r2SCAN gives BaPd2S3 [P4_12_12] (remark: elastically unstable) an elastic stiffness C11 of 58.1 GPa, an elastic stiffness C12 of 59.3 GPa, an elastic stiffness C13 of 47.1 GPa, an elastic stiffness C33 of 117 GPa, an elastic stiffness C44 of 8.7 GPa and an elastic stiffness C66 of 4.4 GPa.

r²SCAN+U predicts that FrMnInF6 [Imma] has a number of 3d electrons per manganese atom in filled states of 5.1, a band center ε_3d − E_VBM of occupied Mn states of -1.75 eV, a number of 5s electrons per indium atom in filled states of 0.4, a band center ε_5s − E_VBM of occupied In states of -7.42 eV, a number of 5p electrons per indium atom in filled states of 0.5 and a band center ε_5p − E_VBM of occupied In states of -5.80 eV.

r²SCAN+U predicts that Ag5CuF8 [Cm] has a zz component of the Cu electric-field-gradient tensor in its principal axis system of -19.3 ×10²¹ V/m², a (Vxx − Vyy)/Vzz at the Cu site of 0.21, a Cu quadrupolar coupling constant CQ (absolute value) of 103 MHz and a highest Cu NQR frequency of 51.8 MHz.

r²SCAN shifted to the HSE06 gap gives Li3Pu2TiS6 [C2/m] a refractive index n (λ → ∞) of 2.71, a high-frequency dielectric constant ε∞ of 7.34, a n at 589 nm of 3.04, a double refraction at long wavelengths of 0.554, a birefringence at a wavelength of 589 nm of 0.904 and a direct absorption edge (α = 1 μm⁻¹) of 1.68 eV.